Computed values

Ni substituting for W at the Σ9 (114)[1-10] symmetric tilt grain boundary in bcc W, one Ni atom per 0.21 nm² of GB area, tension normal to the GB at 0 K, lateral lattice parameters fixed, 34-site bicrystal, minimum width 4.5 Å, GB spacing 13 Å, strain relative to the length of the clean bicrystal by DFT (r2SCAN) → distance between the W-W neighbours that the load stretches most (at 0% strain) 3.16 Å, radius of the largest cavity at a strain of 0%, from its centre to the nearest nucleus 2.1 Å